DFT results

TmGdCs2S4 [P-3m1] | r²SCAN+rVV10 shifted to the HSE06 gap | long-wavelength index of refraction: 2.19 | high-frequency relative permittivity: 4.81 | index of refraction at 589 nm: 2.30 | long-wavelength refractive-index anisotropy: 0.053 | optical birefringence at 589 nm: 0.068 | Abbe value: 15
LaLiRb2Br6 [P2_1/c] | r²SCAN with spin–orbit coupling | VB spin splitting: 0.00 meV | valence-band spin-splitting coefficient α: 0.00 eV Å | conduction-electron spin splitting: 0.00 meV | conduction band spin splitting parameter αc: 0.00 eV Å